Calculated properties

Ag₂P₂Si [I4̄2d]
functional: r2SCAN meta-GGA
formation enthalpy: 0.10 eV atom⁻¹

As₂Be₂Mg [P3̄m1]
functional: r2SCAN+rVV10
formation enthalpy: -0.45 eV atom⁻¹

BiHfNi [F4̄3m]
functional: r2SCAN+rVV10
formation enthalpy: -0.25 eV atom⁻¹

BaCaGe [Pnma]
functional: r2SCAN meta-GGA
formation enthalpy: -0.72 eV atom⁻¹

wolframite-type scandium orthoniobate
functional: r2SCAN+rVV10
formation enthalpy: -3.42 eV atom⁻¹

Nb₂O₁₃Se₄ [Pc]
functional: r2SCAN meta-GGA
formation enthalpy: -1.53 eV atom⁻¹

potassium tetrabromoindate (KInBr₄) [Pnna]
functional: HSE06 hybrid DFT
formation enthalpy: -1.32 eV atom⁻¹

Er₂GeO₅ [P2₁/c]
functional: r2SCAN meta-GGA
formation enthalpy: -3.23 eV atom⁻¹